Calculated properties

1. gas-phase reaction IF5 → IF4 + F: PBE0-D3(BJ) length of the I-F bond to the dissociating ligand before dissociation 1.883 Å, cumulative Wiberg-Mayer bond order of the leaving ligand to the remaining fragment 0.54, reciprocal of the compliance constant of the bond that breaks 374 N/m, q$_{Bader}$(leaving ligand) in the reactant -0.65 e, vertical electronic dissociation energy (unrelaxed fragments) 403 kJ mol⁻¹